First-principles data

single Ni adatom on uncoated GaN(10-10) by rev-vdW-DF2 (remark: the same calculation in r2SCAN+rVV10 missed its lab check on barriers; functionals disagree on its spin) → second-lowest directional hopping barrier for surface diffusion 1.490 eV
single Cu adatom on uncoated InAs(110) by r2SCAN+rVV10 (remark: this method missed its lab check on barriers; the adatom is metastable, as it's lower once it enters or rearranges the surface) → second-lowest directional hopping barrier for surface diffusion 0.956 eV
single F adatom on uncoated AlN(10-10) by DFT-PBEsol (remark: the same calculation in r2SCAN+rVV10 missed its lab check on barriers) → second-lowest directional hopping barrier for surface diffusion 2.834 eV
isolated Al atom on pristine Pnma-NiSi(010) (b < a, c) by r2SCAN+rVV10 (remark: this method missed its lab check on barriers; probably depends on the cell's size; the thin slab distorts; the surface is metastable, as it has a lower form) → second-lowest directional hopping barrier for surface diffusion 1.419 eV
a single Mo adatom on Si(100)-(2×1), with one H on each dimer atom by HSE06//r2SCAN+rVV10 (remark: the same calculation in r2SCAN+rVV10 missed its lab check on barriers; the adatom is metastable, as it's lower once it enters or rearranges the surface; it may sink or react before it hops; it lies within the top layers, so is no ordinary adatom; it has partly or wholly broken a bond of the surface; assumes that the spin changes freely along the path) → second-lowest directional hopping barrier for surface diffusion 1.117 eV